1. orthorhombic Ta<sub>3</sub>N<sub>5</sub>, substitutional Re impurity at the Ta site (site 2 of 2), site fraction 1/18: DFT-PBEsol energy of substitution 4.28 eV